amorphous InGaZnO4 cooled from the melt at 270 K/ps, O atom (neighbours Ga at 1.93 Å (which has 4 O), Ga at 2.00 Å (6 O), In at 2.23 Å (5 O), In at 2.55 Å (5 O); 2.48 Å from the defect) at an O vacancy (charge 0; the missing O was bonded to 1 In, 1 Ga and 2 Zn; nearest metals Zn at 1.8 Å, Ga at 1.9 Å, In at 2.0 Å, Zn at 2.5 Å and Zn at 3.7 Å) by HSE06 ΔSCF on r²SCAN geometries (remark: not checked against measurements; a learned potential made the glass) => O 1s XPS binding energy shift vs. the mean over O atoms in the defect-free film -0.53 eV